Computed values

When a neutral magnesium vacancy (6-fold site) in Mg2GaAl3O8 (R3m, no. 160) (periodic cell with 56 atoms) is calculated with r2SCAN0, the calculated largest energy gap near the Fermi level is 3.867 eV, the calculated E_LUMO − E_HOMO is 2.215 eV, the net spin magnetization integrated over the cell is 2 μB and the highest spin moment of any atom is 0.536 μB.

We ran PBEsol on a neutral phosphorus vacancy in pyrite platinum diphosphide (periodic cell with 24 atoms) (remark: doubtful: the moment doesn't fit the electron count, so bands are partly filled on this k-mesh) and found that its calculated largest energy gap near the Fermi level is 0.393 eV and its calculated E_LUMO − E_HOMO is 0.000 eV.

When Se substituting for Te (site 1 of 2) in MgCdTe2 (Pmc21) (12.5% Se) is calculated with PBEsol, the calculated largest energy gap near the Fermi level is 1.283 eV and the calculated E_LUMO − E_HOMO is 1.283 eV.

We ran evGW0@r2SCAN on a neutral aluminum-on-scandium antisite (site 4 of 4) in Y3Sc4AlN8 (P2, no. 3) (periodic cell with 32 atoms) and found that its calculated largest energy gap near the Fermi level is 1.141 eV and its calculated E_LUMO − E_HOMO is 1.141 eV.

When a neutral arsenic-on-phosphorus antisite (site 1 of 6) in Ga3Al5P6As2 (Pm, no. 6) (periodic cell with 32 atoms) is calculated with r2SCAN+D3(BJ), the calculated largest energy gap near the Fermi level is 1.687 eV and the calculated E_LUMO − E_HOMO is 1.687 eV.

We ran PBEsol on a neutral aluminum vacancy (site 1 of 4) in GaAl4B3N8 (Cm, no. 8) (periodic cell with 32 atoms) (remark: doubtful: the cell, or its vacuum, may be too small for this result) and found that its calculated largest energy gap near the Fermi level is 2.457 eV and its calculated E_LUMO − E_HOMO is 0.124 eV.

We ran optB88-vdW on Y4Zr3O12 (P-1, no. 2) and found that its calculated largest energy gap near the Fermi level is 4.192 eV and its calculated E_LUMO − E_HOMO is 4.192 eV.

When zinc substituting for gallium (site 1 of 2) in MnGa2S3Te (P1, no. 1) (1 out of 10) is calculated with HSE06, the calculated largest energy gap near the Fermi level is 1.462 eV, the calculated E_LUMO − E_HOMO is 0.950 eV, the net spin magnetization integrated over the cell is 24 μB and the highest spin moment of any atom is 4.486 μB.

We ran HSE06 on a neutral indium-on-aluminum antisite in InGa2Al2N5 (Imm2, no. 44) (periodic cell with 30 atoms) and found that its calculated largest energy gap near the Fermi level is 2.855 eV and its calculated E_LUMO − E_HOMO is 2.855 eV.

We ran r2SCAN on cerium substituting for strontium in scheelite-type strontium molybdate (I4_1/a, no. 88) (1 out of 4) and found that its calculated largest energy gap near the Fermi level is 3.435 eV and its calculated E_LUMO − E_HOMO is 0.000 eV.

When a neutral zinc-on-tin antisite in Cu2ZnSnO4 (C2/m, no. 12) (periodic cell with 32 atoms) is calculated with r2SCAN (remark: doubtful), the calculated largest energy gap near the Fermi level is 0.902 eV.

When LiMnSb (P4/nmm, no. 129) is calculated with HSE06, the calculated largest energy gap near the Fermi level is 1.283 eV, the calculated E_LUMO − E_HOMO is 1.283 eV and the highest spin moment of any atom is 4.373 μB.